Computed values

Ca₄Cl₅F₃ in Pm, #6 | WC | E_f: -3.2 eV per atom
VAl in P21/m | MS-B86bl | E_f: -0.3 eV per atom